Computed values

Formula  System  Method  Remark  E_vac − E_F [eV]
PdTa2S4Se2  sheet, +1% biaxial strain in its plane  GGA-PBE  -  5.50
VHfS2Se2  two-dimensional (2D) nanosheet, +0.5% biaxial strain in its plane  DFT-LDA  -  5.81
Zn2In2S5  sheet  GGA-PBE  doubtful  3.91
Ga2SSeTe  two-dimensional (2D) nanosheet, on the lattice of Sb2SSeTe  GGA-PBEsol  doubtful  6.04
SnCdTe2  two-dimensional (2D) nanosheet  GGA-PBEsol  -  4.31
PdTaNbSe6  two-dimensional (2D) nanosheet  GGA-PBE  -  5.13
VS2  two-dimensional (2D) nanosheet  GGA-PBEsol  -  5.99
Hf3SnS8  sheet  vdW-DF-C09  -  6.40
TiSTe  two-dimensional (2D) nanosheet, -1.5% uniaxial strain in its plane, at right angles to a shortest lattice vector  rSCAN  -  5.12
HfPtSe2Te2  two-dimensional (2D) nanosheet, -0.75% biaxial strain in its plane  DFT-LDA  doubtful  4.83
TiSeTe  two-dimensional (2D) nanosheet  DFT-LDA  doubtful  5.21
ReSTe  two-dimensional (2D) nanosheet  GGA-PBE  doubtful  4.55
V3SSe2Te3  two-dimensional (2D) nanosheet, on the lattice of Pt3SSe2Te3  DFT-LDA  doubtful  5.44
CrSe2  two-dimensional (2D) nanosheet  GGA-PBE  -  5.52
WReS4  sheet  MS2  -  4.44
CuTe  two-dimensional (2D) nanosheet, +1.5% biaxial strain in its plane  GGA-PBEsol  -  4.54
ReSSe  sheet, on the lattice of WSSe  GGA-PBEsol  doubtful  4.22
Ge  two-dimensional (2D) nanosheet  RPBE  doubtful  4.57
SnS2  two-dimensional (2D) nanosheet, on the lattice of WS2  GGA-PBEsol  -  5.28
HfVS4  two-dimensional (2D) nanosheet  GGA-PBEsol  -  5.76
TaS2  two-dimensional (2D) nanosheet  RPBE  -  5.84
WTe2  sheet  DFT-LDA  -  4.53
ZnSc2S4  two-dimensional (2D) nanosheet  PBE+D3(BJ)  doubtful  6.81
SnMoS2Se2  two-dimensional (2D) nanosheet  rSCAN  -  5.77
HfNbS4  two-dimensional (2D) nanosheet  GGA-PBE  -  5.41
ZrSnS2Se2  two-dimensional (2D) nanosheet  GGA-PBEsol  -  5.89
ordered PdSe0.5Te0.5  two-dimensional (2D) nanosheet  GGA-PBEsol  doubtful  4.98
MoReSe4  sheet, +1% biaxial strain in its plane  r²SCAN  -  4.39
TaWS4  two-dimensional (2D) nanosheet  GGA-PBE  -  5.81
NiO  two-dimensional (2D) nanosheet, -1.5% biaxial strain in its plane  GGA-PBEsol  -  4.86
Sn2ZrTe4Se2  sheet  GGA-PBEsol  -  5.21
VPt2S6  two-dimensional (2D) nanosheet  GGA-PBE  -  5.74